[HSE06 on r2SCAN geometries] glassy InGaZnO₄, Zn atom (bonded to 4 O; 3.11 Å from the defect) at an O vacancy (charge +2; the missing O was bonded to 2 In, 1 Ga and 1 Zn; nearest metals Zn at 2.5 Å, In at 2.5 Å, Ga at 2.7 Å, In at 2.8 Å and Zn at 3.1 Å) (remark: such values missed their lab check; a learned potential made the glass): nuclear quadrupole coupling constant C_Q of ⁶⁷Zn = 23.7 MHz